First-principles data

Formula	Symmetry	Case	Functional	Remark	Result
wurtzite AlN	P63mc	Au on Al's site, charge 0, spin 1, about C1 symmetry, nucleus: N with 3 Al at 1.86 to 1.89 Å and 1 Au at 2.18 Å, 2.18 Å from the atom with the most spin	r2SCAN on HSE06 geometries	in a test radical the isotropic part was over 25% off the all-electron value	isotropic hyperfine parameter A_iso of ¹⁴N 16.6 MHz; ¹⁴N dipolar HFCC A_dip (A∥ = A_iso + 2A_dip) 9.46 MHz
4H-SiC	-	chlorine incorporated on the carbon sublattice neighboring vanadium incorporated on the silicon sublattice, 4H polytype, charge -1, spin 3/2, on the hexagonal site of C and the hexagonal site of Si, about Cs symmetry, nucleus: C with 4 Si at 1.87 to 1.91 Å, 4.53 Å from the atom with the most spin, mean of 3 alike	r2SCAN on HSE06 geometries	in a test radical the isotropic part was over 25% off the all-electron value	isotropic HFCC for ¹³C 6.97 MHz; ¹³C anisotropic hyperfine parameter b (A∥ = a + 2b) 0.59 MHz